r²SCAN+rVV10 gives HgMnH6 [C2/m] an average first-shell bond length around the H site of 1.665 Å.